Calculated properties

In the lab, MnPd2Ge (Fm-3m) shows a saturation moment per atom of 0.8 μB (L21, spontaneous magnetisation at 4.2 or 5 K). Calculations on Heusler MnPd₂Ge (Fm-3m, #225) with optPBE-vdW yield a net magnetic moment μ of 1.04 Bohr magnetons per atom.
Calculations on Ba₂Al₇Si (P-4m2, #115) with r2SCAN+SOC yield a ΔHf of -0.26 eV per atom.